amorphous InGaZnO4 of low density (5.53 g/cm³), O atom (neighbours Ga at 1.84 Å (which has 4 O), Zn at 1.85 Å (4 O), Zn at 1.96 Å (4 O); H at 2.24 Å; 2.24 Å from the defect) at interstitial H (charge 0; as H on metal; nearest metals Zn at 1.7 Å, Zn at 1.7 Å, Ga at 3.0 Å, Zn at 3.3 Å and In at 3.4 Å) | DFT-r2SCAN (remark: a learned potential made the glass; the structure isn't a minimum in HSE06; this form is never the stable one in HSE06) | one-third of the trace of the ¹⁷O hyperfine tensor -62.0 MHz | smallest-magnitude ¹⁷O A-tensor principal component -39.0 MHz | intermediate-magnitude ¹⁷O A-tensor principal component -39.0 MHz | largest-magnitude principal value of the ¹⁷O hyperfine tensor -108 MHz